{"compound": "Al diffusion along the Σ7 (111) twist grain boundary in fcc Cu", "method": "RPBE", "remark": "the same calculation in r2SCAN missed its lab check", "energy change on segregation from the lowest-energy site in bulk Cu (negative if energetically favourable) [eV]": -0.05}